DFT results

Formula	Case	Functional	Remark	C_Q(¹⁷O) [MHz]
amorphous mixed oxide of indium, gallium and zinc in the atomic proportions 2:1:3	O atom (bonded to 3 In and 1 Ga at 1.85 to 2.39 Å), quenched structure 1, no defects	r2SCAN with semicore states	such values missed their lab check; a learned potential made the glass	-3.20